Calculated properties

At the PBEsol level, Sr2IrCuN2 (strontium iridium copper nitride) [Pmmm, orthorhombic] shows an incompressibility of 106 GPa.